First-principles data

[HSE06 hybrid DFT] LiZrRhSn (F-43m), (110) surface, 9.0 Å thick film: theoretical band gap = 0.2 eV
[r2SCAN meta-GGA] HfGe (Cmcm), (110) surface, 10.4 Å thick film: surface energy = 2.2 J/m2
[DFT (PBEsol)] Mn3P (Cmcm) (remark: not the ground state): energy of formation = -0.4 eV/atom
[optPBE-vdW] Au2Cu (Pnma), (100) surface, 8.3 Å thick film (remark: doubtful: it includes the strain energy of another functional's geometry): surface energy = 1.1 J/m2
[r2SCAN meta-GGA] MgZn2O3 (P-3m1), (11-20) surface, 7.5 Å thick film: surface energy = 2.0 J/m2
[HLE16] Cd4HgS3Se2 (R3m), (010) surface, 6.3 Å thick film: ionization energy = 7.2 eV
[r2SCAN+D3(BJ)-ATM] Hf3ZrS5Se3 (P3m1), substitutional bismuth impurity at the hafnium site (site 2 of 3), site fraction 1/9: substitution energy = 5.2 eV
[PET-MAD-S 1.6 (machine-learned potential)] SrPd2Al (Pmmn), (010) surface, 13.8 Å thick film: surface energy = 1.2 J/m2
[AM05] LaCo3Ga2 (P6/mmm), substitutional indium impurity at the gallium site, site fraction 1/12 (remark: doubtful: it includes the strain energy of another functional's geometry): substitution energy = 1.2 eV
[vdW-DF-cx] NaAuSe2 (P21/c), (010) surface, 16.7 Å thick film: electron affinity = 4.5 eV
[SCAN] Ag2SiTe3 (Imm2) (remark: doubtful: it includes the strain energy of another functional's geometry): energy of formation = 0.0 eV/atom
[PET-OMat-S (machine-learned potential)] NdRh2B2C (I4/mmm), (100) surface, 3.8 Å thick film: surface energy = 1.6 J/m2
[HSE06 hybrid DFT] Sr4CaO5 (I4/m), (001) surface, 7.6 Å thick film: surface energy = 0.6 J/m2
[r2SCAN meta-GGA] LaY4Ag (P4/mmm), substitutional copper impurity at the silver site, site fraction 1/4: lattice constant a = 3.596 Å, lattice constant c = 14.29 Å, mean distance from the doped site to its 8 nearest neighbours = 3.069 Å, change in volume per atom = -0.468 %
[r2SCAN+D3(BJ)] Hf4TiN5 (I4/m): density of states within about 0.2 eV of the Fermi level = 0.356 states/eV per atom
[rev-vdW-DF2] Hf2RuAl3 (R-3m), neutral carbon interstitial defect, 24-atom supercell, referenced to the pure elements (remark: doubtful: it includes the strain energy of another functional's geometry): defect formation energy = 1.1 eV
[PBEsol+DMFT] MnHgTe2 (R-3m): largest lasting moment of a d shell in the paramagnet = 3.181 μB, largest instantaneous moment of a d shell = 3.401 μB
[PET-OMat-S (machine-learned potential)] Zr3V2Ge3 (P63/mcm), neutral vanadium vacancy, 32-atom supercell, referenced to the pure elements: defect formation energy = 2.1 eV
[HSEsol] Ti2GeO6 (C2/c), substitutional aluminum impurity at the germanium site, site fraction 1/4: theoretical widest gap near the Fermi level = 3.700 eV, theoretical gap between filled and empty levels = 1.780 eV, net spin moment of the cell = 1 μB, largest spin moment on one atom = 0.426 μB
[r2SCAN meta-GGA] Sc5Co4Cu (P4/mmm), (110) surface, 4.3 Å thick film: work function = 3.2 eV
[r2SCAN+rVV10] Ti4Ni2P3 (Amm2), neutral titanium vacancy (site 2 of 3), 36-site supercell: density of states within about 0.4 eV of the Fermi level = 0.603 states/eV per atom
[DFT (PBEsol)] ScAgAs2, (101) slab, roughly 11 angstroms thick, using the ordered phase's crystallographic axes, outermost silver atoms replaced by cadmium (remark: doubtful): density of states within about 0.2 eV of the Fermi level = 0.298 states/eV per atom
[r2SCAN meta-GGA] Ca2MgZn3 (P63/mmc), neutral Mg vacancy, 36-atom cell: mean outward shift of the defect site's first shell of neighbours = -0.029 Å, largest shift of a host atom = 0.079 Å
[AM05] In4AlP3Sb2 (I-4m2), (100) surface, 6.4 Å thick film: ionization energy = 4.5 eV
[r2SCAN meta-GGA] CaCuP (P63/mmc), substitutional germanium impurity at the phosphorus site, 25% Ge-doped: lattice constant a = 4.028 Å, lattice constant c = 8.101 Å, mean distance from the doped site to its 3 nearest neighbours = 2.325 Å, change in volume per atom = 3.230 %
[DFT (PBEsol)] In2F3 (C2/m), (010) surface, 6.5 Å thick film: electron affinity = 4.1 eV
[r2SCAN meta-GGA] tetrataenite (NiFe), substitutional manganese impurity at the nickel site, site fraction 1/16: lattice constant a = 2.516 Å, lattice constant c = 3.567 Å, mean distance from the doped site to its 12 nearest neighbours = 2.567 Å, change in volume per atom = 1.143 %
[r2SCAN meta-GGA] IrNi3B2 (C2/m): volume = 10 Å³/atom
[DFT-LDA] Cd2SeTe (P4/nmm), substitutional gallium impurity at the cadmium site (next to 1 Se and 5 Te), 12.5% Ga-doped: density of states within about 0.4 eV of the Fermi level = 0.278 states/eV per atom
[r2SCAN+rVV10] Ru2Co2CuAl5 (P4/mmm) (remark: doubtful: it includes the strain energy of another functional's geometry): energy of formation = -0.6 eV/atom
[DFT (PBEsol)] Mo5Ag (C2/m), (100) surface, 7.7 Å thick film: density of states within about 0.2 eV of the Fermi level = 0.857 states/eV per atom
[rVV10] Bi2Te3-type indium(III) telluride, substitutional iodine impurity at the tellurium site (6-fold site), site fraction 1/21: substitution energy = -1.0 eV